| Formula | Theory | Cell volume per atom [Å³ per atom] |
|---|---|---|
| 4H-SnS<sub>2</sub> | HSE06+D3 | 23 |